P on the Al site at the coincidence interface between Al3Sc(111) and N-terminated TaN(0001) in the WC structure, one solute atom per 0.87 nm², matched at 1:4 surface cells, rotated by 0°, TaN strained by -1.6% and -1.6%
functional: RPBE
remark: the same calculation in r2SCAN missed its lab check; an idealized interface, with no sites tried inside the TaN; the conductor would break within itself first; the fracture surfaces are metastable
Rice-Wang change in work of separation per solute atom, solute on the Al3Sc fracture surface (negative if embrittling): -0.91 eV

Si-site As substitution at the coincidence interface joining Pnma NiSi(010) to Ta-terminated WC-type TaN(0001), one solute atom per 1.42 nm², matched at 5:19 surface cells, rotated by 7.4°, TaN strained by 3.5% and -3%
functional: r2SCAN
remark: this method missed its lab check; an idealized interface, with no sites tried inside the TaN; the host has moments that may be an artifact; the conductor would break within itself first
Rice-Wang change in work of separation per solute atom, solute on the TaN fracture surface (negative if embrittling): -2.53 eV
change in work of separation per unit area, solute on the TaN fracture surface: -0.28 J/m2

Sb on the Si site at the tetragonal MoSi2(110)/Ru(0001) coincidence interface, one solute atom per 1.24 nm², matched at 7:19 surface cells, rotated by 4.2°, Ru strained by 1.6% and 1.3%
functional: RPBE
remark: the same calculation in r2SCAN missed its lab check; an idealized interface, with no sites tried inside the Ru; the conductor would break within itself first
Rice-Wang change in work of separation per solute atom, solute on the MoSi2 fracture surface (negative if embrittling): -2.06 eV

Sn replacing W at the (211) twin in C11b-structured WSi2, one solute atom per 0.85 nm²
functional: RPBE
remark: not checked against measurements
Rice-Wang change in work of separation per solute atom, solute at its most stable site on either fracture surface (negative if embrittling): -3.46 eV

titanium on Al sites in the Al3Sc(111) / N-terminated TiN(111) coincidence interface, one solute atom per 0.87 nm², matched at 1:4 surface cells, rotated by 0°, TiN strained by -3.4% and -3.4%
functional: PBEsol
remark: the same calculation in r2SCAN missed its lab check; an idealized interface, with no sites tried inside the TiN; the conductor would break within itself first
Rice-Wang change in work of separation per solute atom, solute on the TiN fracture surface (negative if embrittling): -2.64 eV

P substituting for Ti at the coincidence interface of C54 TiSi2(001) with Ta-terminated WC-type TaN(0001), one solute atom per 1.38 nm², matched at 7:19 surface cells, rotated by 4.2°, TaN strained by -1.2% and -1.8%, with a the shortest axis and c the longest
functional: r2SCAN
remark: this method missed its lab check; an idealized interface, with no sites tried inside the TaN; the host has moments that may be an artifact; may depend strongly on the coverage; the conductor would break within itself first
Rice-Wang change in work of separation per solute atom, solute on the TiSi2 fracture surface (negative if embrittling): -1.10 eV
change in work of separation per unit area, solute on the TiSi2 fracture surface: -0.13 J/m2

B at the coincidence interface of Ru(0001) with β-Si3N4(0001), one solute atom per 1.58 nm², matched at 25:3 surface cells, rotated by 30°, Si3N4 strained by 2.6% and 2.6%
functional: RPBE
remark: the same calculation in r2SCAN missed its lab check; an idealized interface, with no sites tried inside the Si3N4; a lower, rearranged form isn't counted; the fracture surfaces are metastable; includes a transfer of charge that parted faces wouldn't have
Rice-Wang change in work of separation per solute atom, solute on the Si3N4 fracture surface (negative if embrittling): 0.60 eV

B at the fcc Cu Σ19(331)[1-10] symmetric tilt grain boundary, one solute atom per 1.11 nm²
functional: PBEsol
remark: only its sign in r2SCAN was checked against measurements
ΔW_sep per solute atom (Rice-Wang), as-cleaved solute site, negative for embrittlement: 1.01 eV

H at the Ru(0001)/O-terminated α-quartz SiO2(0001) coincidence interface, one solute atom per 0.82 nm², matched at 13:4 surface cells, rotated by 13.9°, SiO2 strained by -0.9% and -0.9%
functional: r2SCAN
remark: this method missed its lab check; an idealized interface, with no sites tried inside the SiO2; includes a shift of the silica, which depends on the coverage; the fracture surfaces are metastable; the bare oxygen-rich face may have a lower form
Δ(2γ_int) per solute atom in the Rice-Wang model, solute on the Ru fracture surface (negative = embrittling): 0.38 eV
work of separation with solute minus that without, per area (solute on the Ru side of the fracture): 0.07 J/m2

Ti at an Al site of the [1-10] Σ9 (221) symmetric tilt grain boundary in RuAl with the CsCl structure, one solute atom per 0.80 nm²
functional: r2SCAN
remark: not checked against measurements; the fracture surfaces are metastable
Rice-Wang change in work of separation per solute atom, solute at its most stable site on either fracture surface (negative if embrittling): -0.06 eV
solute-induced change in work of separation, with the solute at its most stable site on either fracture surface: -0.01 J/m2
ΔE_seg,surf vs substitutional site in bulk RuAl, most stable site on either fracture surface, negative if bound: -0.01 eV

Ru at the coincidence interface of Mo(110) with bcc Ta(110), one solute atom per 0.63 nm², matched at 9:8 surface cells, rotated by 19.5°, Ta strained by 1.1% and 1.1%
functional: PBEsol
remark: the same calculation in r2SCAN missed its lab check; an idealized interface, with no sites tried inside the Ta; an atom of the conductor has entered the other material
Δ(2γ_int) per solute atom in the Rice-Wang model, solute on the Ta fracture surface (negative = embrittling): -0.52 eV

substitutional B on a Si site at the tetragonal MoSi2(110)/β-Si3N4(0001) coincidence interface, one solute atom per 0.53 nm², matched at 3:1 surface cells, rotated by 29.9°, Si3N4 strained by 3.1% and 2.8%
functional: r2SCAN
remark: this method missed its lab check; an idealized interface, with no sites tried inside the Si3N4; the fracture surfaces are metastable; holds only for this coverage, as the guest rebuilds the face; includes a transfer of charge that parted faces wouldn't have
Rice-Wang change in work of separation per solute atom, solute on the Si3N4 fracture surface (negative if embrittling): -0.92 eV
change in work of separation per unit area, solute on the Si3N4 fracture surface: -0.28 J/m2

N segregated to the coincidence interface between Cu(111) and Ti(0001), one solute atom per 0.66 nm², matched at 4:3 surface cells, rotated by 30°, Ti strained by -0.6% and -0.6%
functional: r2SCAN
remark: this method missed its lab check; an idealized interface, with no sites tried inside the Ti; a lower, rearranged form isn't counted; the conductor would break within itself first
Δ(2γ_int) per solute atom in the Rice-Wang model, solute on the Ti fracture surface (negative = embrittling): -0.94 eV
work of separation with solute minus that without, per area (solute on the Ti side of the fracture): -0.23 J/m2

W at a Ni site of the [1-10] Σ9 (221) symmetric tilt grain boundary in NiAl with the CsCl structure, one solute atom per 0.74 nm²
functional: PBEsol
remark: not checked against measurements; the cut leaves faces that lie above the crystal's plain ones
ΔW_sep per solute atom (Rice-Wang), as-cleaved solute site, negative for embrittlement: 0.82 eV

manganese segregated at the Mo(110)∥N-terminated wz-AlN(000-1) coincidence interface, one solute atom per 0.84 nm², matched at 6:5 surface cells, rotated by 19.5°, AlN strained by 1.4% and -0.6%
functional: PBEsol
remark: the same calculation in r2SCAN missed its lab check; an idealized interface, with no sites tried inside the AlN
Δ(2γ_int) per solute atom in the Rice-Wang model, solute on the Mo fracture surface (negative = embrittling): 0.12 eV

interfacial Mn in the Mo(110)/N-TaN(0001) coincidence interface (N-terminated TaN, WC structure type), one solute atom per 1.05 nm², matched at 15:14 surface cells, rotated by 0.4°, TaN strained by 1.4% and -0.7%
functional: PBEsol
remark: the same calculation in r2SCAN missed its lab check; an idealized interface, with no sites tried inside the TaN; the fracture surfaces are metastable
Rice-Wang change in work of separation per solute atom, solute on the TaN fracture surface (negative if embrittling): -1.59 eV

interfacial Sn in the Rh(111)/Ta-TaN(0001) coincidence interface (Ta-terminated TaN, WC structure type), one solute atom per 1.00 nm², matched at 16:13 surface cells, rotated by 13.9°, TaN strained by 1.5% and 1.5%
functional: r2SCAN
remark: this method missed its lab check; an idealized interface, with no sites tried inside the TaN; the host has moments that may be an artifact; the conductor would break within itself first
Rice-Wang change in work of separation per solute atom, solute on the TaN fracture surface (negative if embrittling): -0.27 eV
change in work of separation per unit area, solute on the TaN fracture surface: -0.04 J/m2

Sb_Si at the coincidence-site interface between C54 TiSi2(001) and TiN(111) terminated by N, one solute atom per 1.38 nm², matched at 7:19 surface cells, rotated by 4.2°, TiN strained by -3.1% and -3.6%, with a the shortest axis and c the longest
functional: r2SCAN
remark: this method missed its lab check; an idealized interface, with no sites tried inside the TiN; the host has moments that may be an artifact; the conductor would break within itself first; the fracture surfaces are metastable
Rice-Wang change in work of separation per solute atom, solute on the TiSi2 fracture surface (negative if embrittling): -1.30 eV
change in work of separation per unit area, solute on the TiSi2 fracture surface: -0.15 J/m2

W substituting for Co at the coincidence interface of Si-terminated CoSi2(111) with two sheets of graphene, one solute atom per 1.10 nm², matched at 3:7 surface cells, rotated by 10.9°, graphene strained by 0.1% and 0.1%
functional: RPBE+D4
remark: the same calculation in r2SCAN missed its lab check; an idealized interface, with no sites tried inside the graphene
Rice-Wang change in work of separation per solute atom, solute on the CoSi2 fracture surface (negative if embrittling): 0.15 eV

Ta substituting for Cu at the coincidence interface of Al-terminated θ-CuAl2(001) with O-terminated α-quartz SiO2(0001), one solute atom per 1.08 nm², matched at 3:5 surface cells, rotated by 15°, SiO2 strained by 3.5% and -0.4%
functional: r2SCAN
remark: this method missed its lab check; an idealized interface, with no sites tried inside the SiO2; the partner has distorted; may depend strongly on the coverage; the conductor would break within itself first; the fracture surfaces are metastable; the bare oxygen-rich face may have a lower form
Rice-Wang change in work of separation per solute atom, solute on the CuAl2 fracture surface (negative if embrittling): 0.33 eV
change in work of separation per unit area, solute on the CuAl2 fracture surface: 0.05 J/m2

Ru substituting for Si at the (211) twin boundary in C11b MoSi2, one solute atom per 0.85 nm²
functional: PBEsol
remark: not checked against measurements
Rice-Wang change in work of separation per solute atom, solute at its most stable site on either fracture surface (negative if embrittling): -0.16 eV

interfacial Co in the Ir(111)/N-TaN(0001) coincidence interface (N-terminated TaN, WC structure type), one solute atom per 1.02 nm², matched at 16:13 surface cells, rotated by 13.9°, TaN strained by 2.7% and 2.7%
functional: RPBE
remark: the same calculation in r2SCAN missed its lab check; an idealized interface, with no sites tried inside the TaN; the fracture surfaces are metastable
Δ(2γ_int) per solute atom in the Rice-Wang model, solute on the Ir fracture surface (negative = embrittling): -1.08 eV

Sn_Ir at the Σ5 (310)[001] STGB of CsCl-type IrAl, one solute atom per 0.85 nm²
functional: PBEsol
remark: not checked against measurements
Rice-Wang change in work of separation per solute atom, solute at its most stable site on either fracture surface (negative if embrittling): -2.56 eV

Hf at the coincidence interface of Mo(110) with β-Si3N4(0001), one solute atom per 1.05 nm², matched at 15:2 surface cells, rotated by 19.5°, Si3N4 strained by 3.6% and 1.5%
functional: RPBE
remark: the same calculation in r2SCAN missed its lab check; an idealized interface, with no sites tried inside the Si3N4; the fracture surfaces are metastable
Δ(2γ_int) per solute atom in the Rice-Wang model, solute on the Mo fracture surface (negative = embrittling): 0.44 eV